First-principles data

## Zn3GaAl12 in P4/mmm, neutral Al vacancy (site 3 of 5), 32-atom cell, from the pure elements
r²SCAN results
formation energy: 0.47 eV

## Ag4Cu in I4/mmm, neutral antisite Ag on the Cu sublattice, Cu-rich environment, 25 atoms per supercell
r²SCAN results
formation energy: -0.10 eV

## Mo3ReS5Se3 in Cm, neutral S vacancy defect (site 1 of 5), 24-atom cell, chemical potentials of the pure elements
MS-PBEl results
remark: doubtful: it includes the strain energy of another functional's geometry
formation energy: 2.78 eV

## MgCdSSe in Cm, neutral Mg vacancy (next to 3 S and 1 Se), 36-atom cell, from the pure elements
PET-OMat-S (machine-learned potential) results
formation energy: 5.23 eV

## Zr6PdIn in Pm-3, neutral Pd vacancy, 32-atom cell, from the pure elements
HSE results
remark: doubtful: it includes the strain energy of another functional's geometry
formation energy: 4.39 eV

## Au2AgAlTe4 in I-42m, neutral antisite Au on the Te sublattice, 32-atom cell, chemical potentials of the pure elements
r²SCAN results
formation energy: 1.28 eV

## In5Ga3Se8 in Pm, neutral Se vacancy defect (site 8 of 8), 32-atom cell, chemical potentials of the pure elements
r2SCAN+D3(BJ) results
formation energy: 2.45 eV

## Sc4As2SeS in P2/m, neutral Sc vacancy (next to 3 As, 2 S and 1 Se), 32-atom cell, from the pure elements
LDA results
remark: doubtful: it includes the strain energy of another functional's geometry
formation energy: 2.89 eV

## V3Rh5 in Amm2, neutral Rh vacancy (site 1 of 3), 32-atom cell, Rh-rich
HSE results
remark: doubtful: it includes the strain energy of another functional's geometry
formation energy: -0.06 eV

## La2Ni2GeAs in P-6m2, neutral antisite Ge on the As sublattice, 24-atom cell, chemical potentials of the pure elements
HSE results
remark: doubtful: it includes the strain energy of another functional's geometry
formation energy: 1.50 eV

## La6NO5 in C2/m, neutral O vacancy (site 1 of 3), 36-atom cell, from the pure elements
r²SCAN results
formation energy: 6.88 eV

## FeCo3 in R-3m, neutral Co vacancy (next to 12 Co), 36-atom cell, Fe-rich
PET-OMat-S (machine-learned potential) results
formation energy: 1.90 eV

## HfTaV2Ge2 in P4mm, neutral Ta vacancy, 24-atom cell, from the pure elements
PET-MAD-S 1.6 (machine-learned potential) results
formation energy: 2.49 eV

## Ta2Rh3Ni3 in Pmmm, neutral antisite Ni on the Rh sublattice (site 1 of 3), 32-atom cell, chemical potentials of the pure elements
GGA-PBEsol results
formation energy: 0.43 eV

## SrCaZn2As3 in P-1, neutral antisite Zn on the Ca sublattice, 28-atom cell, chemical potentials of the pure elements
r²SCAN results
formation energy: 3.38 eV

## BiSbTe in Pnma, neutral Bi vacancy defect, 24-atom cell, chemical potentials of the pure elements
HSE results
remark: doubtful: it includes the strain energy of another functional's geometry
formation energy: 1.42 eV